First-principles data

We ran r2SCAN+DMFT at 600 K with a fixed double counting on FeCo6 (C2/m) (double counting: fixed, kelvin: 600) and found that its percentage of magnetic-ion-derived states at the poorer edge of the DMFT gap Eg, reported as 0 if Eg is zero or set by a wide band is 0.00 %.